Calculated properties

Task: estimate the r²SCAN+SOC result for ZnCuIr4Sn4 in C2/m (remark: doubtful: it includes the strain energy of another functional's geometry).
Answer: alloy formation enthalpy from the P-3m1 parent compounds ZnIr2Sn2 and CuIr2Sn2 -1.094 meV per atom